{"compound": "amorphous In-Ga-Zn oxide (In:Ga:Zn = 1:3:2)", "system": "O atom (bonded to 2 Ga and 1 Zn at 1.82 to 1.97 Å) (the lower in coupling of 2 such), defect-free, quenched sample 5", "method": "LAK on r²SCAN geometries", "remark": "such values missed their lab check; a learned potential made the glass", "quadrupole coupling C_Q of ¹⁷O [MHz]": 3.91}
{"compound": "(0001)-oriented wurtzite Al₀.₆₇Sc₀.₃₃N between shorted (111)-oriented platinum electrodes", "system": "8 cation planes thick, ordered alloy with zigzag chains of the rarer cation, at -2% biaxial strain, fcc Pt strained to fit the film, abrupt single-domain model", "method": "r²SCAN+rVV10", "remark": "not checked against measurements", "lower principal strain of the electrode to fit the film (positive if tensile) [%]": -0.7, "higher principal strain of the electrode to fit the film (positive if tensile) [%]": -0.3}
{"compound": "Au at an Ta site in a-Ta₃₆Si₁₄N₅₀", "system": "mean across local environments, one per site", "method": "PBEsol on r²SCAN geometries", "remark": "not checked against measurements; a learned potential made the glass; the glass settled further at some sites; some hops differ from the host atom's; only 1 site gave a value; sites were chosen for an easy hop of the host's atom", "binding energy to a neighbouring Ta vacancy (positive if they attract) [eV]": -0.20, "activation energy of the vacancy hop relative to Ta's own (barrier difference less binding) [eV]": -0.37}
{"compound": "adsorbate-free Cu₂O(111)", "system": "ordered monolayer of the sulfonic acid C12H26O3S (R-SO3H → RSO3* + H*, R = dodecyl, H* on a surface anion), molecules packed at 4.84 per nm², 3 to a cell", "method": "rev-vdW-DF2", "remark": "not checked against measurements; a non-stoichiometric surface may be more stable; not every molecule is bonded to the surface; protons moved, so the layer isn't quite the equation's product; includes a rearrangement of the surface", "reaction energy per molecule (from the uncoated surface and the gas, negative if favourable) [eV]": -2.49, "reaction energy per area (from the uncoated surface and the gas, negative if favourable) [eV/nm²]": -12.1}
{"compound": "Y,F-codoped t-HfO₂ (P42/nmc) with 12.5% Y on the cation sublattice and 6.25% F on the anion sublattice", "system": "stress-free, Hf₂₈Y₄O₆₀F₄ SQS supercell, one configuration", "method": "r²SCAN+rVV10", "remark": "not checked against measurements; the tetragonal cell is distorted, and is tetragonal only on average", "Hill bulk modulus [GPa]": 194, "Hill shear modulus [GPa]": 71}
{"compound": "non-polar orthorhombic (Pbcn) HfO2 with N on 9.38% of the anion sites and compensating vacancies on 4.69% of the O sites", "system": "no applied stress or strain, modeled with a Hf₃₂O₅₅N₆ cell", "method": "r²SCAN+rVV10", "remark": "not checked against measurements", "energy relative to the polar Pca21 phase [meV per formula unit]": 167.9}
{"compound": "MFM capacitor of tetragonal (P4mm) KNbO₃ (001) with its Ir-terminated IrAl(001) top and bottom electrodes shorted", "system": "17 cation planes with NbO₂ outermost, IrAl (structure type CsCl) strained to the film's in-plane cell, sharp-interface monodomain model", "method": "RPBE on r²SCAN+rVV10 geometries", "remark": "the same calculation in r2SCAN+rVV10 missed its lab check; the electrode is strained by up to 6.1%; sensitive to the k-mesh; carriers spilled into the film in r2SCAN+rVV10, so barriers and fields reflect a pinned band edge, not the interface; includes any change in the interface's bonding", "change in the electron barrier on polarization switching (pointing away from the electrode minus toward it) [eV]": 0.58}
{"compound": "isolated neutral He–Pt diatomic system", "system": "lowest unrestricted SCF solution located", "method": "scalar-relativistic Hartree-Fock", "remark": "unlike r2SCAN's", "net number of unpaired spins (1.6 Å apart)": 2}
{"compound": "gaseous SnHF2⁺", "system": "singlet, cation of: difluorohydridotin", "method": "ωB97X-D3(BJ)", "Sn-H distance [Å]": 1.666, "Sn-F distance (center to ligand) [Å]": 1.847, "F-Sn-F angle [degrees]": 108, "F-Sn-H angle [degrees]": 126}
{"compound": "quartz (silicon dioxide)", "space_group": "P3₂21", "system": "pair made of a boron atom occupying a silicon lattice site and a carbon atom occupying a silicon lattice site (B_Si–C_Si), charge 0, spin 1/2, about C1 symmetry, nucleus: C with 3 O at 1.20 to 1.34 Å, part of the defect, 2.6 Å from the atom with the most spin", "method": "HSE", "principal ¹³C hyperfine value (smallest in size) [MHz]": -1.13, "principal ¹³C hyperfine value (middle in size) [MHz]": -1.16, "principal ¹³C hyperfine value (largest in size) [MHz]": 1.76, "core-polarization part of the isotropic ¹³C hyperfine coupling [MHz]": 0.02}
{"compound": "H-passivated Si(100)-2×1 surface made up of H–Si–Si–H dimers", "system": "gain peak (mostly the bend of CH bonded to two C and Ru) in the infrared difference spectrum (after less before, reacting groups only, field normal to the surface, 20 cm-1 line width) of the step Si-H* + RuCp2 → Si-Ru(C5H5)* + CpH, cell covering 1.2 square nanometres", "method": "r²SCAN+rVV10", "remark": "the product may have lower forms", "harmonic wavenumber [cm-1]": 1006}
{"compound": "[TiO(H₂O)₅]²⁺ + C₂H₂O₄ ⇌ [TiO(C₂H₂O₄)(H₂O)₄]²⁺ + H₂O in water", "system": "ligand, in any protonation state: oxalate", "method": "DLPNO-CCSD(T)/CBS//B3LYP-D4 plus ωB97M-V/SMD solvation with no outer waters", "remark": "not checked against measurements, and ωB97M-V/SMD's mean absolute error on binding constants is 8.1 log units", "log10 of the equilibrium constant at 25 °C": -5.6}
{"compound": "a-Al₂O₃ on (2̄01)-oriented β-Ga₂O₃", "system": "Al atom (bonded to 6 O at 1.83 to 2.06 Å; 2.2 Å into the amorphous Al2O3 from the interface) in a stack", "method": "PBEsol ΔSCF on HSE06 geometries", "remark": "atoms' shifts narrowly missed their lab check; one small model of the interface; the glass has partly ordered; the frozen core made Al's shifts 12% off in test molecules", "core-level Al 2p binding-energy shift (relative to the mean line inside the amorphous Al2O3) [eV]": -0.26, "initial-state part of the Al 2p shift (relative to the mean line inside the amorphous Al2O3) [eV]": -0.10, "final-state (screening) part of the Al 2p shift (relative to the mean line inside the amorphous Al2O3) [eV]": -0.16}
{"compound": "gas-phase reaction Al(CH3)2Cp → Al(CH3)Cp + CH3", "method": "a collision-limit estimate on r²SCAN-D4//PBE0-D3(BJ) with Lindemann falloff", "remark": "not checked against measurements", "log10 of an upper bound on the rate constant in s⁻¹ (300 °C, in 100 Pa of N2)": -8.9}
{"compound": "a regular Si-O bond near the interface of orthorhombic Hf0.5Zr0.5O2(100) on amorphous SiO2", "system": "0.6 Å into the amorphous SiO2 from interface 1, total charge 0, reaction: among the atoms of Si-O + HF, a step that breaks Hf-O, Hf-O, Si-O, Si-F and O-H and forms Hf-O, Hf-O, Si-F, Si-O and O-H", "method": "HSE", "remark": "one path at one site in one model; a more direct path may be much lower; may include a change elsewhere in the stack; more than one step, with one saddle converged; not checked against measurements", "energy of the transition state relative to the neutral site alone and HF in the gas [eV]": 1.24}
{"compound": "bare NiSi(010), in the setting Pnma, whose b is the shortest axis", "system": "surface Si atom (bonded to 4 Ni and Si, and to Si of the adsorbate; 0.1 Å above the adsorbate-free surface's top heavy atom) beside reacted SiH3Cl (split into SiH3 (on Ni and Si) and Cl (on Si)), coverage 0.89 per nm²", "method": "RPBE ΔSCF on r²SCAN+rVV10 geometries", "remark": "its lab check passed, but had no case like this; the thin slab distorts; the surface is metastable, as it has a lower form; other products may be lower", "core-level Si 2p3/2 binding energy (from the Fermi level, calibrated to one measured line) [eV]": 99.30, "core-level Si 2p3/2 binding-energy shift (relative to the substrate's own line) [eV]": -0.37}
{"compound": "otherwise clean GaN(11-20)", "system": "reaction NH3(g) + C2H5* → NH2* + C2H6(g) (exchange with a surface group; the molecule's H atom bonds to the surface group's C atom, and the rest of the molecule stays on the surface) at a surface Ga atom, a neighbouring N bears H, 1.14 nm² cell", "method": "r²SCAN+rVV10", "remark": "not checked against measurements", "activation barrier (from the adsorbed state) [eV]": 1.79, "transition-state energy (relative to the separated reactants) [eV]": 0.33, "reverse barrier (from the adsorbed products) [eV]": 1.23}
{"compound": "cyclo[CH(SiH₃)CHCHCHCH](ads) → C5H5(ads) + SiH₃(ads) over Si-terminated CoSi₂ (111)", "method": "harmonic transition-state theory on rev-vdW-DF2", "remark": "this method missed its lab check on barriers", "log10 of the forward rate constant in s⁻¹ (200 °C)": 1.9, "log10 of the forward rate constant in s⁻¹ (300 °C)": 3.9, "log10 of the forward rate constant in s⁻¹ (400 °C)": 5.4, "log10 of the backward rate constant in s⁻¹ (300 °C, per site at unit coverages)": -2.7, "log10 of the reaction probability per collision from the gas (300 °C)": -7.8}
{"compound": "Ni-site Si at the [11̄0] symmetric tilt Σ3 (111) grain boundary in CsCl-type NiAl", "system": "1 solute atom per 0.57 nm²", "method": "GGA-PBEsol", "remark": "not checked against measurements", "Rice-Wang change in the work of separation per solute atom (negative if embrittling) (solute at its most stable site on either fracture surface) [eV]": -1.24}
{"compound": "amorphous In-Zn oxide (In:Zn = 1:3)", "system": "Zn atom (bonded to 4 O at 1.92 to 2.03 Å) (the higher in coupling of 2 such), defect-free, quenched sample 3", "method": "r²SCAN with semicore states", "remark": "such values missed their lab check; a learned potential made the glass", "quadrupole coupling C_Q of ⁶⁷Zn [MHz]": 22.3}
{"compound": "Cl-covered Ru(0001) (6.0 Cl atoms per nm² on the terrace)", "system": "etch step *RuOCl2 + *Cl → RuOCl3(g) (the Ru is an adatom, and takes Cl from the terrace), simulation cell with a 1.01 nm² cross-section parallel to the surface", "method": "transition-state theory on rev-vdW-DF2//r²SCAN+rVV10", "remark": "not checked against measurements; a structure isn't fully relaxed; its electronic state is in doubt; the products lie above the transition state", "log10 of the rate constant of crossing the barrier in s⁻¹ (25 °C)": 9.7, "log10 of the rate constant of crossing the barrier in s⁻¹ (250 °C)": 11.0, "log10 of the rate constant of crossing the barrier in s⁻¹ (600 °C)": 11.7}
{"compound": "α-quartz GeO2", "space_group": "P3121", "system": "B on Ge's site, charge 0, spin 1/2, about C1 symmetry, nucleus: B with 3 O at 1.37 to 1.38 Å, part of the defect, 2.53 Å from the atom with the most spin", "method": "HSE", "quadrupole coupling eQVzz/h of ¹¹B [MHz]": 3.35, "field-gradient asymmetry η": 0.07, "net spin on the atom (in its Voronoi cell) [electrons]": -0.002, "net p spin on the atom (in its PAW sphere) [electrons]": -0.001}
{"compound": "wurtzite-structure (B4) CoO(0001) with 5.7 bridging OH per nm², standing in for the native oxide of cobalt", "system": "reaction [C4H9S]* + Hf(NMe2)4 → NMe2* + [C4H9S]Hf(NMe2)3 (Hf(NMe2)4 = tetrakis(dimethylamido)hafnium) at a full inhibitor layer of butanethiol (bound by BuSH + OH* → C4H9S* + H2O; 5.7 per nm²), surface cell area 1.40 nm², p = 10 Pa", "method": "transition-state theory on optB88-vdW//r²SCAN+rVV10", "remark": "not checked against measurements; from a constrained structure, not a true saddle; this method nearly closes the oxide's gap; with estimated vibrations", "Arrhenius activation energy of the reaction from the adsorbed state (250 °C) [eV]": 8.49, "log10 of the rate constant of the reaction from the adsorbed state in s⁻¹ (250 °C)": -71.9, "log10 of the reaction probability per collision (250 °C)": -84.6}
{"compound": "abstraction PtCl₂(CO)₂(g) + CH₃(g) → PtCl(CO)₂(g) + CH₃Cl(g)", "method": "transition-state theory with Eckart tunneling on r²SCAN-D4//ωB97X-D3(BJ)", "remark": "not checked against measurements; strong spin-orbit coupling is left out", "log10 of the rate constant in cm³ molecule⁻¹ s⁻¹ (100 °C, high-pressure limit)": -18.8, "log10 of the rate constant in cm³ molecule⁻¹ s⁻¹ (200 °C, high-pressure limit)": -17.3, "log10 of the rate constant in cm³ molecule⁻¹ s⁻¹ (300 °C, high-pressure limit)": -16.4, "log10 of the rate constant in cm³ molecule⁻¹ s⁻¹ (400 °C, high-pressure limit)": -15.7}
{"compound": "ruthenium interstitial in amorphous Ti₃₈B₂₅N₃₇", "system": "inserted into the largest voids, then relaxed, average over sites", "method": "RPBE on r²SCAN geometries", "remark": "not checked against measurements; a learned potential made the glass", "solution energy (against bulk Ru) [eV]": 0.68}
{"compound": "HI(a) → H(a) + I(a) dissociation step on the Co/Si-terminated CoSi(100) facet", "method": "rev-vdW-DF2", "remark": "this method missed its lab check; the saddle is mainly another motion than the bond's breaking", "activation barrier from the adsorbed reactant [eV]": 0.05, "energy of the transition state relative to the gas-phase reactant [eV]": -0.72}
{"compound": "amorphous-phase InGaZnO₄", "system": "Ga atom (bonded to 4 O; 3.79 Å from the defect) at an O vacancy holding one H (charge -1; as H on metal; the missing O was bonded to 1 In, 1 Ga and 1 Zn; nearest metals Ga at 1.4 Å, In at 1.7 Å, Zn at 2.2 Å, Zn at 3.3 Å and In at 3.5 Å)", "method": "LAK on r²SCAN geometries", "remark": "such values missed their lab check; a learned potential made the glass; metals trap two of the electrons, and in HSE06 such forms are almost never as stable as charge +1", "quadrupole coupling C_Q of ⁷¹Ga [MHz]": -9.4}
{"compound": "antipolar o-ZrO₂ (011) film (Pbca, freestanding, 8 cation layers thick)", "system": "indexing cell 10.1 Å × 5.3 Å × 5.1 Å, H₂O uptake of 6 per 74 Å² per side", "method": "LDA on r²SCAN+rVV10 geometries", "remark": "not checked against measurements; sensitive to the arrangement of H", "magnitude of the difference between its faces' vacuum levels [eV]": 0.01}
{"compound": "the reaction SiH3Br* → SiH3* + Br* on Si-terminated hexagonal MoSi2(10-11)", "method": "harmonic transition-state theory on rev-vdW-DF2", "remark": "this method missed its lab check on barriers; the surface itself rearranges; the saddle is mainly another motion than the bond's breaking; further bonds break past the saddle", "log10 of the backward rate constant in s⁻¹ (300 °C, per site at unit coverages)": 1.4}
{"compound": "4H-SiC(0001):H (1 H per top Si)", "system": "etch step (*C)3SiH + H2O(g) + H2O(g) → (*C)3Si(OH) + H2(g) + H2O(g) (H2O replacing H, with a second H2O as the proton's relay), computational cell spanning 0.98 nm² in the surface plane", "method": "r²SCAN+rVV10", "remark": "on the hexagonally stacked one of this polytype's two terraces", "length of the new Si-O bond in the product [Å]": 1.65}
{"compound": "gas-phase ion-pair formation e⁻ + AlMe2Et → AlMeEt⁺ + CH3⁻ + e⁻", "method": "B2GP-PLYP-D3(BJ)//ωB97X-D3(BJ)", "remark": "not checked against measurements", "thermochemical threshold energy at 0 K [eV]": 9.52}
{"compound": "gaseous Ca(O2CH)2", "system": "name: bis(formato)calcium", "method": "binary-encounter-Bethe (BEB) theory on Hartree-Fock orbitals with an ωB97M-V threshold", "remark": "not checked against measurements", "electron-impact ionization rate coefficient (Maxwellian electrons, kT = 2 eV) [m³/s]": 1.3e-16, "electron-impact ionization rate coefficient (Maxwellian electrons, kT = 3 eV) [m³/s]": 1.3e-15, "electron-impact ionization rate coefficient (Maxwellian electrons, kT = 5 eV) [m³/s]": 1e-14, "electron-impact ionization rate coefficient (Maxwellian electrons, kT = 10 eV) [m³/s]": 6.2e-14}